When the Ta(CH$_3$O)$_3$(OH)$_2$ + H$_2$O → Ta(CH$_3$O)$_2$(OH)$_3$ + CH$_3$OH TS (protolysis, gas phase) (singlet PES) is calculated with ωB97X-D3(BJ), the r(H–O) for the bond being formed is 1.21 Å and the MBO of the forming H–O bond is 0.47. When an O vacancy near the nitrided SiO$_2$/4H-SiC interface (polar faces) (2.3 Å into the amorphous SiO2 from interface 1, the Si face, (0001), of 4H-SiC against nitrided SiO2, total charge 0, reaction: among the atoms of Si-Si + HF, a step that breaks Si-Si and F-H and forms Si-H, Si-H and Si-F) is calculated with DFT-r2SCAN (remark: one path at one site in one model; a more direct path may be much lower; not checked against measurements), the activation barrier in the forward direction is 1.57 eV and the reverse energy barrier is 1.42 eV. When an ordered monolayer of the carboxylic acid C13H26O2 (R-COOH → RCOO* + H*, R = dodecyl, H* on a surface anion) on bare (110) surface of RuO$_2$ (areal density 2.55 nm⁻², 1-molecule supercell) is calculated with r2SCAN+rVV10 on rev-vdW-DF2 geometries (remark: not checked against measurements; r2SCAN+rVV10's magnetism here may be an artefact; without spin, though the layer may be magnetic), the ΔE$_{rxn}$ per molecule (vs uncoated surface + gas, negative if favourable) is -3.81 eV. When Ga replacing Al complexed with the Cu interstitial in alpha-alumina (charge +2, spin 1/2, about C1 symmetry, nucleus: O with 1 Cu at 1.91 Å and 4 Al at 1.91 to 2.09 Å, 1.91 Å from the atom with the most spin) is calculated with r2SCAN on HSE06 geometries (remark: in a test radical the isotropic part was over 25% off the all-electron value), the isotropic part of the ¹⁷O hyperfine tensor is -41.7 MHz and the ¹⁷O anisotropic hfi parameter (A∥ − a)/2 is -18.9 MHz. We ran r2SCAN+rVV10 on the reaction O-H* + O-Sn(NMe2)3* → (O)2Sn(NMe2)2* + HNMe2 (later ligand exchange; following O-H* + Sn(NMe2)4 → O-Sn(NMe2)3* + HNMe2; the grafted Sn is bonded to two O of the surface) on hydroxylated monoclinic HfO$_2$($\bar{1}$11) with 2.3×10¹⁴ cm⁻² terminal and 2.3×10¹⁴ cm⁻² bridging OH groups (surface cell area 1.31 nm²) and found that its TS distance between the H and N atoms that become bonded is 1.36 Å, its R(O-H) in the transition-state geometry, bond broken is 1.18 Å, its R(Sn-N) in the transition-state geometry, bond broken is 2.29 Å and its lower-bound estimate of the transition structure's imaginary frequency is 821 1/cm. When the etch reaction GaF3(s) + 3 NH3(g) → Ga(NH2)3(g) + 3 HF(g) of GaF$_3$ in its bulk form [R-3c] is calculated with rev-vdW-DF2//r2SCAN+rVV10 (remark: only r2SCAN+rVV10 has a lab check's verdict), the ΔE$_{overall}$ per atom removed is 3.56 eV. When an O atom (bonded to 1 Ga and 3 Zn at 1.87 to 2.18 Å) (the higher in coupling of 2 such) in a-GaZnO (Ga:Zn = 1:2) (no defects, quench #4) is calculated with LAK on r2SCAN geometries (remark: such values missed their lab check; a learned potential made the glass), the electric quadrupole coupling constant C_Q of the O-17 nucleus is 2.20 MHz. We ran r2SCAN on HSE06 geometries on K on Ga's site in wurtzite GaN [P63mc] (charge +1, spin 3/2, about Cs symmetry, nucleus: Ga with 4 N at 1.92 to 1.94 Å, 1.94 Å from the atom with the most spin, mean of 4 alike) (remark: a state with opposed spins is lower; the ground state is unsure) and found that its e²qQ/h for ⁶⁹Ga is 14.3 MHz and its N↑ − N↓ in the atom's Voronoi cell is -0.008 electrons. We ran PBEsol ΔSCF on r2SCAN+rVV10 geometries on a surface Zn atom (bonded to 2 O and F, and to 2 F of the adsorbate; 2.5 Å below the adsorbate-free surface's top heavy atom) beside reacted NF3 (split into NO (with O from the slab, with no bond to the surface) and 3 × F (on Zn)) on fluorinated wurtzite-phase ZnO(10$\bar{1}$0) carrying 11.9 F/nm² (areal coverage of 0.75 per square nanometer) (remark: its lab check passed, but had no case like this; the surface is metastable, as it has a lower form; its calibration, in a metal, may not carry over; other products may be lower) and found that its Zn 2p3/2 core ionization energy (relative to the vacuum level of the surface with no adsorbate, calibrated using one experimental peak) is 1028.33 eV. When one F atom on free-standing monolayer 1H-WSe2 with one Se vacancy in the upper face (at the transition state for passing through) is calculated with r2SCAN+rVV10 (remark: bonds of the sheet break open; within the noise), the 3rd largest harmonic wavenumber from the guest-only partial Hessian (sheet fixed) is 77 1/cm. We ran PBEsol on HSE06 geometries on Co on Al's site in wurtzite AlN [P63mc] (charge +1, spin 5/2, about C3v symmetry, nucleus: Al with 4 N at 1.88 to 1.94 Å, 3.1 Å from the atom with the most spin, mean of 3 alike) and found that its quadrupole coupling constant C$_Q$(²⁷Al) is 6.19 MHz and its N↑ − N↓ in the atom's Voronoi cell is 0.017 electrons. When SnO2 (P42/mnm) with I on 1.04% of the O sites (5.7×10²⁰ cm⁻³) (periodic array of neutral dopants, at the undoped r2SCAN lattice, site symmetry m, no spin-orbit coupling) is calculated with TASK on r2SCAN geometries (remark: not checked against measurements; another form is close in energy, and other methods may prefer it), the number of conduction-band electrons per donor is 1.